At the LAK level, NaOsO3 [Pnma] (remark: in its own antiferromagnetic order) shows a magnetic moment of 0.00 Bohr magnetons per atom.